1. KAuO2 (Immm), compare: structure: PBEsol against the same structure PBEsol energy relative to the lower-energy structure in its trial report -4 meV per atom
2. Cs₃Mn₂F₉ (C2, no. 5): r²SCAN+U+rVV10 crystallographic density Dx 4.44 g/cm3
3. FeOF (Pmn2₁, no. 31): r²SCAN+U largest atomic magnetic moment 3.86 Bohr magnetons, volume magnetization μ0M 0.00 T, ferromagnetic stabilization energy relative to the lowest competing magnetic order -227 meV per magnetic atom [measured: FeOF (tetragonal, P42/mnm): ordered moment 4.8 μB (for Fe, neutron diffraction)]
4. ThRuTe (F4̄3m, no. 216): DFT-r2SCAN crystallographic density Dx 10.27 g/cm3, decomposition energy (negative if stable) 96 meV per atom, atomization energy per atom 5.67 eV/atom
5. ScFe₂Si₂ (Pbcm, no. 57): DFT-r2SCAN shear modulus μ 114 GPa, Young modulus 272 GPa
6. Eu₂Sn (P6₃/mmc, no. 194): r²SCAN+rVV10 (remark: the magnetic order is undecided) largest atomic magnetic moment 7.03 Bohr magnetons, volume magnetization μ0M 1.74 T, magnitude of the spin polarisation of the Fermi-level density of states 86 %, ferromagnetic stabilization energy relative to the lowest competing magnetic order 4 meV per magnetic atom
7. PbGeTe₂ (R3m, no. 160): DFT-HSE06 theoretical minimum direct band gap 1.25 eV
8. KAg2NbS4 (Ama2): HSEsol theoretical minimum direct band gap 2.79 eV, crystallographic density Dx 3.59 g/cm3
9. MnPd2O6 (P-31m): r²SCAN+U formation energy per atom -0.93 eV/atom
10. K₂AgHgCl₆ (P2₁/c, no. 14): r²SCAN+rVV10 total magnetic moment per atom 0.00 μ_B/atom
11. AgAcO₂ (R3̄m, no. 166): DFT-r2SCAN crystallographic density Dx 7.18 g/cm3, decomposition energy (negative if stable) 8 meV per atom, atomization energy per atom 5.34 eV/atom
12. WMoO6 (P2/c): DFT-HSE06 theoretical minimum direct band gap 2.63 eV, crystallographic density Dx 5.60 g/cm3
13. Ca₂Pt₂Cd (Immm, no. 71): DFT-r2SCAN crystallographic density Dx 8.69 g/cm3, decomposition energy (negative if stable) -29 meV per atom, atomization energy per atom 4.21 eV/atom, total density of states (TDOS) at EF 0.41 per eV per atom
14. LiNi3O4 (I4132): r²SCAN+U (remark: the magnetic order is undecided) total magnetic moment per atom 0.12 μ_B/atom
15. Na₃In₂Sn₂Bi (Cmcm, no. 63): DFT (LDA) crystallographic density Dx 5.59 g/cm3, total density of states (TDOS) at EF 0.175 per eV per atom
16. CaSnN₂ (I4₁/amd, no. 141), nonmagnetic calculation: DFT-r2SCAN cell volume per atom 13.3 Å³/atom